Computed values

Compound & Symmetry & Case & Method & Result \\
\hline
InAlPAs(010) & Cm & film thickness 10.2 Å & sX-LDA & E_vac − E_VBM 5.7 eV \\
KGaSe2 & C2/c & - & r2SCAN & atomic volume 30 Å³/atom \\
Mg3V2O8 & Cmce & - & r2SCAN & enthalpy of formation -2.8 eV/atom \\
TaNb3Mo4 & P2/m & - & PBEsol & Debye temperature from elastic wave velocities 367.9 K \\